SrAg2S2 (space group P-3m1), (0001)-oriented surface, 20.7 Å thick film by LAK -> E_vac − E_CBM 3.32 eV
KNa2P, thin film exposing the (110) face, film thickness ~8 Å, plane indexed on the ordered lattice by PBEsol -> E_vac − E_CBM 2.97 eV
CdSn3Se4 (space group P4/mmm), (110) surface, 11.8 Å film by BLYP -> E_vac − E_CBM 3.67 eV
Ga4BNP4 (space group Cm), (010)-oriented surface, 7.2 Å thick film by OFR2 -> E_vac − E_CBM 3.97 eV
Y4N2Te3 (space group C2/m), (010)-oriented surface, 4.0 Å thick film by HLE16 -> E_vac − E_CBM 3.72 eV
AlB3P2As2 (space group P3m1), (11-20) surface, 5.1 Å film by v2-sregTM -> E_vac − E_CBM 5.36 eV
Li2TlAsS4 (space group I-42m), (100)-oriented surface, 16.5 Å thick film by TM -> E_vac − E_CBM 4.25 eV
Pt3Se4Te2, vanadium-on-platinum substitution (next to 3 Se and 3 Te) in a sheet, 1 out of 9 by MS2 (remark: doubtful) -> E_vac − E_CBM 4.81 eV
half-Heusler ZrNiGe (space group F-43m), (110)-oriented surface, 8.2 Å thick film by PBEsol -> E_vac − E_CBM 3.78 eV
hexagonal LaH3O3, (0001)-oriented surface, 7.6 Å thick film by PBEsol -> E_vac − E_CBM 1.57 eV
Mg2GeSi2O8 (space group C2/m), (001)-oriented surface, 22.9 Å thick film by HSE06 -> E_vac − E_CBM 3.51 eV
ScInSnF6 (space group P3), two-dimensional (2D) nanosheet, 1-layer slab by vdW-DF-C09 (remark: doubtful) -> E_vac − E_CBM 3.64 eV
CaWO4 (space group P2/c), (010) surface, 5.8 Å film by MGGAC -> E_vac − E_CBM 2.96 eV
Hf2VS6 (space group R-3), two-dimensional (2D) nanosheet, 1-layer slab by HSE06+D3(BJ) (remark: doubtful) -> E_vac − E_CBM 5.94 eV
LiO2Cl, two-dimensional (2D) nanosheet by HSE06 -> E_vac − E_CBM 0.72 eV
AgCd2AlSe4 (space group I-42m), (100)-oriented surface, 15.0 Å thick film by HISS -> E_vac − E_CBM 4.79 eV
NaAlSe2 (space group C2/m), (001)-oriented surface, 11.3 Å thick film by PBEsol -> E_vac − E_CBM 3.61 eV
Sc2InGa2N5 (space group C2/m), (001)-oriented surface, 9.9 Å thick film by r2SCAN -> E_vac − E_CBM 4.58 eV
CaAg2SiSe4 (space group I222), (100) surface, 3.5 Å film by HISS -> E_vac − E_CBM 3.37 eV
InGaP2 (space group Cm), (010)-oriented surface, 4.0 Å thick film by HISS -> E_vac − E_CBM 3.43 eV
Hg3Zn2Te5 (space group C2), (100)-oriented surface, 20.0 Å thick film by HISS -> E_vac − E_CBM 4.30 eV
TiSnS4 (space group P2_1/c), (010)-oriented surface, 9.2 Å thick film by LDA -> E_vac − E_CBM 5.24 eV
MnS2 (space group P63mc), sheet, 4 layers by MS1 (remark: doubtful) -> E_vac − E_CBM 5.61 eV
CdGaAsS (space group R3m), (11-20)-oriented surface, 16.2 Å thick film by HSE06 -> E_vac − E_CBM 3.90 eV
NaAgCdSe2 (space group P3m1), (11-20)-oriented surface, 6.5 Å thick film by r2SCAN -> E_vac − E_CBM 3.51 eV
MgSc2SnO6, thin film exposing the (10-10) face, ca. 9 Å thick, in the ordered crystal's own setting, outermost Sc sites occupied by Ga by HISS -> E_vac − E_CBM 4.47 eV
K2NaNbSe4 (space group I-42m), (100) surface, 15.9 Å film by HSE06 (remark: doubtful: the cells may differ in a second way, such as a distortion that only some of them made, so their differences needn't come from the stated change) -> E_vac − E_CBM 3.72 eV
Sc3Ga2N5 (space group Immm), (010)-oriented surface, 8.9 Å thick film by r2SCAN -> E_vac − E_CBM 2.93 eV
CsPbBiCl6 (space group P312), (11-20)-oriented surface, 14.6 Å thick film by r2SCAN+rVV10 -> E_vac − E_CBM 3.12 eV
Li2O (dilithium oxide) (space group P4_2/mnm), (110)-oriented surface, 12.1 Å thick film by HSE06 -> E_vac − E_CBM 0.79 eV
CaCuSb (space group P6_3/mmc), (11-20)-oriented surface, 6.6 Å thick film by r2SCAN+SOC -> E_vac − E_CBM 3.56 eV
Rb2GeClBr3 (space group Immm), (100)-oriented surface, 7.8 Å thick film by PBEsol+D3(BJ) -> E_vac − E_CBM 3.03 eV